Task: estimate the HISS result for substitutional vanadium on the Al site in α-aluminum(III) oxide (R3̄c, No. 167) (total spin moment of 1 μB in the +1 charge state and 2 μB in the 0 charge state) (remark: such values missed their lab check).
Answer: vertical emission energy if radiative (electron capture at charge +1) 5.20 eV, vertical photoionization energy (electron release from charge 0) 7.85 eV, vertical emission energy if radiative (hole capture at charge 0) 1.60 eV and vertical photoionization energy (hole release from charge +1) 4.25 eV

Task: estimate the r2SCAN+rVV10 on rev-vdW-DF2 geometries result for an ordered monolayer of the phosphonic acid C12H27O3P (R-PO(OH)2 → RPO3* + H2, R = dodecyl) on adsorbate-free Rh(111) surface (remark: this kind of calculation missed its lab check).
Answer: packing density with the lowest energy per molecule (out of 3.22, 4.02 and 4.6) 4.02 molecules/nm²

Task: estimate the r2SCAN meta-GGA result for an O atom (of a hydroxyl; neighbours Ga at 1.93 Å (which has 5 O), Zn at 2.18 Å (5 O), Zn at 2.24 Å (5 O); H at 0.971 Å; 0.97 Å from the defect) at interstitial H (charge +1; as a hydroxyl; nearest metals Ga at 2.3 Å, Zn at 2.6 Å, Zn at 2.6 Å, Ga at 3.0 Å and Zn at 3.3 Å) in a-GaZnO (Ga:Zn = 2:1) (remark: such values missed their lab check; a learned potential made the glass).
Answer: quadrupole coupling C_Q of ¹⁷O -5.45 MHz and field-gradient asymmetry η 0.69

Q: What does PBEsol on HSE06 geometries give for a complex of substitutional Ge on the Al site and substitutional Si on the Al site in wurtzite aluminium nitride (charge -1, spin 1/2, about Cs symmetry, nucleus: N with 3 Al at 1.83 to 1.87 Å and 1 Ge at 2.03 Å, 2.03 Å from the atom with the most spin, mean of 2 alike) (remark: this charge is never the stable one)?
A: The isotropic ¹⁴N hyperfine coupling a is 4.63 MHz, the axial ¹⁴N hyperfine coupling b (A∥ = a + 2b) is 1.88 MHz, the quadrupole coupling eQVzz/h of ¹⁴N is 0.94 MHz and the net spin on the atom (in its Voronoi cell) is 0.042 electrons.

Q: What does DFT (PBEsol) give for the band of the Ge-B stretch of BH2 bonded to two Ge (mixed with the skeletal bend at GeH bonded to B and two Ge; the higher in wavenumber of 2 such; one mode per cell) at the reacting site after the step BH3(g) → BH2* + H* (at the two atoms of one dimer (bare Ge and bare Ge)) on clean 2×1-reconstructed Ge(001) surface (A_cell = 2.6 nm²) (remark: not checked against measurements; other bonds also changed, which the equation doesn't show; the product may have lower forms; rough, from few k-points)?
A: The infrared intensity (per cell, summed over both in-plane directions) is 73 km/mol.

Task: estimate the HSE06 hybrid DFT result for a complex of substitutional Ba on the Hf site and substitutional Nb on the Hf site in monoclinic hafnium(IV) oxide (charge -2, spin 1/2, about C1 symmetry, nucleus: Ba with 7 O at 2.37 to 2.59 Å, part of the defect, 3.34 Å from the atom with the most spin).
Answer: net spin on the atom (in its Voronoi cell) 0.000 electrons

Q: What does rev-vdW-DF2//r2SCAN+rVV10 give for the etch step (*N)2(*NH)SiCl + HCl(g) → (*N)(*NH)SiCl2 + *NH (HCl breaking the Si-N back bond (to *N)) on (0001)-oriented β-Si₃N₄ capped with Cl and NH at respective areal densities of 6.0 and 6.0 per nm² (1.50 nm² slab model) (remark: r2SCAN+rVV10 missed its lab check on barriers; a higher saddle may lie on the way; the product is barely a minimum; the saddle covers only a later part of the step; the saddle covers only part of the step; the saddle may be that of another motion)?
A: The reverse barrier is 0.02 eV.

Task: estimate the rev-vdW-DF2 result for the band of the skeletal bend at CH bonded to two C and Ir (mixed with the skeletal bend at Ir bonded to two C and 9 Ir; bend of CH bonded to two C and Ir; the highest in wavenumber of 4 such; 2 modes per cell) at the reacting site after the step RuCp2 → Ru(C5H5)* + C5H5* on Ir(111), with a quarter layer of O in fcc hollows (2×2) (1.0 nm² cell) (remark: such values missed their lab check in r2SCAN+rVV10; the product may have lower forms).
Answer: harmonic wavenumber (intensity-weighted mean) 760 cm-1

Task: estimate the PBEsol on HSE06 geometries result for substitutional Pd in diamond (carbon) (charge 0, spin 1, about C3v symmetry, nucleus: C with 4 C at 1.52 to 1.55 Å, 3.93 Å from the atom with the most spin, mean of 6 alike).
Answer: isotropic ¹³C hyperfine coupling a 17.8 MHz, axial ¹³C hyperfine coupling b (A∥ = a + 2b) 1.87 MHz and net spin on the atom (in its Voronoi cell) 0.031 electrons

Task: estimate the r2SCAN ΔSCF on r2SCAN+rVV10 geometries result for an O atom (bonded to 3 Si of the surface) of adsorbed atomic O on bare (112̄0) face of 4H-SiC (adsorbed at a surface density of 0.93 × 10¹⁴ per cm²) (remark: a bond of the surface opens).
Answer: core-level O 1s binding energy (from the vacuum level of the adsorbate-free surface, calibrated to one measured line) 537.79 eV

Q: What does rev-vdW-DF2//r2SCAN+rVV10 give for the removal of one surface atom as GeBr(g) on initially bare Si0.5Ge0.5(100), with buckled dimers (p(2×2)), after adsorbing 9.8 Br per nm² (1.23 nm² cell) (remark: not checked against measurements; a rebuilt layer, which a real surface needn't reach; an upper bound; one random arrangement of the alloy)?
A: The removal energy (at the easiest site found, with any ligands taken from the surface) is 4.05 eV.

Q: What does r2SCAN meta-GGA give for an H atom (neighbours In at 1.86 Å (which has 4 O), In at 2.14 Å (5 O); nearest O at 2.56 and 2.70 Å) at an O vacancy with one H 2.6 Å away (charge 0; as H on metal; the missing O was bonded to 2 In and 1 Ga; the metals nearest to the vacant site are Ga at 1.9 Å, In at 2.3 Å, In at 2.3 Å, Ga at 3.0 Å and In at 3.4 Å) in a-InGaO (In:Ga = 3:1) (remark: a learned potential made the glass; this form is never the stable one in HSE06)?
A: The net s spin on the atom (in its PAW sphere) is 0.024 electrons.

Q: What does PBEsol on rescaled r2SCAN geometries give for an isolated 0.8 nm thick (010) slab of Ru₂Si (Pnma, No. 62) (4-layer slab)?
A: The density of states at the Fermi level is 0.548 states/(eV atom).

Task: estimate the r2SCAN+rVV10 result for the band of the scissor of CH2 bonded to C and S (one mode per cell) at the reacting site after the step EtSH → SEt* + H* (EtSH dissociates at a bond to H) on bare molybdenum (110) substrate (A_cell = 1.1 nm²) (remark: not checked against measurements; the product may have lower forms).
Answer: infrared intensity (per cell, field normal to the surface) 0.5 km/mol

Q: What does rev-vdW-DF2 give for SiCl₄* → SiCl₃* + Cl* on F-precovered, Si-terminated TaSi₂(101̄2) (15.7 F/nm²) (lateral cell area: 1.53 nm²) (remark: the layer has a lower arrangement that the search missed; the barrier may be far too high, as the path may not begin at the reactant's lowest pose; the surface itself rearranges; counts from the reactant's rearranged layer; the top may be too high, as its layer is in a higher form than the reactant's; the search may have missed a lower arrangement of the layer; may include a further rebuilding of the surface)?
A: The Si-Cl distance in the transition state (breaking bond) is 2.21 Å, the magnitude of the transition state's imaginary frequency (rigid slab) is 81 cm-1, the net Bader charge on the adsorbate in the transition state is -0.13 e and the zero-point correction to the forward barrier is -0.02 eV.

Q: What does r2SCAN molecular dynamics give for the recoil ejection of WH from the surface of initially clean W(110) with 28.3 H atoms added per nm² (kick along the outward normal to the group WH as a whole, which has 10 W-W and 4 W-H bonds to the surface and whose W lies 1.73 Å below the highest atom, 0.85 nm² cell at 0 K, one trajectory after a recoil of 11.28 eV, the departing fragment being the kicked atoms with any ligands that hung on them, less any that have broken away)?
A: The magnetic moment within the departing fragment's atomic spheres (at 16.19 fs) is 0.00 μB, the magnetic moment within the departing fragment's atomic spheres (at 31.8 fs) is 0.00 μB, the magnetic moment within the departing fragment's atomic spheres (at 50.73 fs) is 1.50 μB, the magnetic moment within the departing fragment's atomic spheres (at 71.3 fs) is 1.92 μB, the magnetic moment within the departing fragment's atomic spheres (at 96.99 fs) is 1.99 μB and the magnetic moment within the departing fragment's atomic spheres (at 130.39 fs) is 2.36 μB.

Q: What does HSE06 hybrid DFT give for O vacancy with added H near the amorphous Al₂O₃/amorphous SiO₂ interface (a-Al₂O₃ side of interface 1, d = 5.2 Å) (remark: one site in one model; includes a wider rearrangement of the stack; the carrier is trapped on other atoms nearby; its depth differs with its charge; not checked against measurements)?
A: The binding energy (positive if bound) relative to a free H atom (charge +1 before and after) is 3.56 eV.

Task: estimate the r2SCAN meta-GGA result for an O atom (bonded to 1 In, 1 Ga and 2 Zn; 3.10 Å from the defect) at interstitial H (charge -1; as a hydroxyl; nearest metals Zn at 2.6 Å, Zn at 2.7 Å, Ga at 2.7 Å, In at 2.8 Å and Ga at 2.9 Å) in amorphous In-Ga-Zn oxide (In:Ga:Zn = 1:3:2) (remark: such values missed their lab check; a learned potential made the glass; metals trap two of the electrons, and in HSE06 such forms are almost never as stable as charge +1; the sign means little, as η is near 1).
Answer: quadrupole coupling C_Q of ¹⁷O -2.21 MHz and field-gradient asymmetry η 0.91

Q: What does LAK + defect scattering theory give for C at a vacancy of Ni near Ni on Si's site in NiSi2 (Fm-3m) (remark: not checked against measurements; the real crystal may never be dilute in its defects; may depend on the cell's size)?
A: The residual resistivity in the dilute limit is 46.1 μΩ cm per at.%.

Task: estimate the r2SCAN meta-GGA result for Au on Zn's site in zinc-blende ZnS (F-43m) (net spin 2 μB at charge +1 and 1 μB at charge 0).
Answer: mass-weighted displacement ΔQ between the charge states (+1/0) 2.94 amu^½ Å and largest displacement of an atom between the charge states (+1/0) 0.17 Å

Q: What does ωB97X-D3(BJ) give for an intermediate of the gas-phase ligand exchange Rh(acac)(cod) + Al(CH3)2Cl → Rh(cod)Cl + Al(acac)(CH3)2 (singlet, with both the old and the new bonds; acac: acetylacetonate, cod: 1,5-cyclooctadiene)?
A: The Rh-O distance (bond that the reaction breaks) is 2.12 Å, the Rh-O Mayer bond order (bond that the reaction breaks) is 0.27, the Al-Cl distance (bond that the reaction breaks) is 2.28 Å, the Al-Cl Mayer bond order (bond that the reaction breaks) is 0.65, the Rh-Cl distance (bond that the reaction forms) is 2.43 Å and the Rh-Cl Mayer bond order (bond that the reaction forms) is 0.51.

Task: estimate the r2SCAN with HSE06 band edges result for substitutional W on the Al site in Ga₇AlAs₈ (F4̄3m, No. 216) (chemically ordered alloy, growth conditions giving the lowest formation energy, Δμ(W) = 0 eV, Δμ(Al) = -1.09 eV with respect to elemental W and Al) (remark: not checked against measurements).
Answer: formation energy with Fermi level at valence band top (charge +3) 2.50 eV, formation energy with Fermi level at valence band top (charge +1) 1.88 eV, formation energy with Fermi level at valence band top (charge 0) 2.82 eV, formation energy with Fermi level at valence band top (charge -1) 4.12 eV and formation energy with Fermi level in mid gap 2.62 eV

Task: estimate the r2SCAN on HSE06 geometries result for a complex of substitutional La on the Hf site and substitutional N on the O site in hafnium zirconate (HfZrO₄) (Pc, No. 7) (polar orthorhombic phase, Hf and Zr in alternate (001) planes, charge +1, spin 1/2, on the O site with 2 Hf and 2 Zr at a mean 2.19 Å, about C1 symmetry, nucleus: O with 2 Hf at 2.03 to 2.21 Å and 1 Zr at 2.13 Å, 2.64 Å from the atom with the most spin) (remark: this charge is never the stable one).
Answer: quadrupole coupling eQVzz/h of ¹⁷O 1.61 MHz and net spin on the atom (in its Voronoi cell) 0.032 electrons

Task: estimate the ωB97M-V/SMD//B3LYP-D4 result for the first transition state in the aqueous cleavage of the Si-N bond of Si(OH)3-NHSi(NH2)3 (a cluster model of silicon nitride) by HF2⁻ (3 further explicit waters, etchant at 1 mol/L, associative path; at this point: Si-F forms).
Answer: Si-N Wiberg bond order (bond to the leaving group) 0.55, intrinsic atomic orbital charge on the central Si 1.89 e, intrinsic atomic orbital charge on the leaving N -0.99 e and Si-F Wiberg bond order (forming bond) 0.18

Q: What does r2SCAN+rVV10 give for an MFM capacitor at V = 0 (film: Pca21 ZrO₂ (001), both electrodes: Mo (110)) (8 cation planes thick, bcc Mo strained to fit the film, abrupt single-domain model, polarization counted from cubic fluorite, with 1/2 O removed for each outermost cation at its top interface, polarized away from the top interface, at the interface that the polarization points toward) (remark: not checked against measurements; the film reconstructed here)?
A: The areal density of contacts from the film's O to the electrode's Mo is 12.5 per nm², the shortest length of contacts from the film's O to the electrode's Mo is 2.09 Å, the mean length of contacts from the film's O to the electrode's Mo is 2.18 Å, the areal density of contacts from the film's Zr to the electrode's Mo is 27.5 per nm², the shortest length of contacts from the film's Zr to the electrode's Mo is 2.79 Å and the mean length of contacts from the film's Zr to the electrode's Mo is 3.21 Å.

Task: estimate the r2SCAN+rVV10 result for orthorhombic Pbca (antipolar) ZrO₂ doped with Mg at a 3.12% cation-site fraction and O-deficient through 1.56% compensating and 3.12% uncompensated O-site vacancies (σ = 0, single SQS configuration, Zr₃₁MgO₆₁).
Answer: mean Bader charge of Mg 1.77 e, mean Bader charge of Zr 2.61 e and mean Bader charge of O -1.35 e

Q: What does HSE06-D3(BJ)//r2SCAN+rVV10 give for the etch step (*Si)SiF3 + Br(g) → *Si• + SiBrF3(g) (Br• breaking the last Si-Si back bond; once the site has reacted with 2 F2) on Si(110):F with one F per top Si (A = 1.25 nm² per surface cell) (remark: this method missed its lab check on barriers; a lower path may exist; semilocal DFT tends to lower or remove radicals' barriers)?
A: The activation barrier (from the adsorbed state) is 0.71 eV, the reverse barrier (from the adsorbed products) is 3.58 eV and the overall barrier (largest rise from any state to a later one, desorption included) is 0.71 eV.

Q: What does r2SCAN ΔSCF on HSE06 geometries give for a Ga atom (bonded to 5 O at 1.87 to 2.07 Å; bonded to the added O; 2.9 Å into the amorphous InGaZnO4 from the interface) at interstitial O (charge -2; 4.4 Å into the amorphous InGaZnO4 from the interface) in a stack of amorphous SiO2 on amorphous InGaZnO4 (remark: atoms' shifts narrowly missed their lab check; one small model of the interface; atoms move off their sites)?
A: The core-level Ga 2p binding-energy shift (relative to the mean line inside the amorphous InGaZnO4 without the defect) is -0.94 eV.

Q: What does rev-vdW-DF2 give for the reaction Al(CH3)2Br* → Al(CH3)2* + Br* on Al-terminated D023-ZrAl3(110) (remark: this method missed its lab check)?
A: The activation barrier from the adsorbed reactant is 0.04 eV and the energy of the transition state relative to the gas-phase reactant is -1.48 eV.

Q: What does r2SCAN+rVV10 give for a C atom (in C9H17N2O3Zr; bonded to H, 2 C and Zr; C-C 1.38 to 1.42 Å, C-Zr 2.53 Å) of the adsorbed product of the step O-Zr(C5H5)(NMe2)2* + O3 → O-Zr(NMe2)2(C5H5O3)* (earlier: ZrCp(NMe2)3 binds at O-H and loses NMe2 as HNMe2) on α-cristobalite SiO₂(101) slab with single (Q3) silanols at a coverage of 4.9 nm⁻² (adsorbed at a surface density of 0.61 × 10¹⁴ per cm²) (remark: the product may have lower forms)?
A: The bond length C-H is 1.08 Å and the height above the adsorbate-free surface's top heavy atom is 3.4 Å.

Task: estimate the PW6B95-D3(BJ)//ωB97X-D3(BJ) result for the silylation channel of the gas-phase GeH₄ + SiH₂Cl₂ reaction leading to GeH₃SiHCl₂ + H₂ (remark: not checked against measurements).
Answer: reaction enthalpy at 298 K -2.5 kJ/mol

Task: estimate the r2SCAN-D4/SMD//B3LYP-D4 result for H₃PO₄ + Ti(OH)₃(NHTiF₃) → TiF₃(OP(O)(OH)₂) + Ti(OH)₃(NH₂) in water (non-ionized species at 1 mol·L⁻¹ in pure water, solvent not modeled explicitly) (remark: checked against only a few measurements).
Answer: Gibbs energy of reaction at 25 °C -74.3 kJ/mol